DFT results

PBEsol predicts that a (11-20)-oriented surface of rhombohedral Al4CuRu (space group #166) (4.1 Å thick) has an E_surf of 1.5 J m⁻².